Computed values

LaCrOSe2 (C2/m), (010) surface, 7.7 Å film; r2SCAN; surface energy: 1.00 J/m2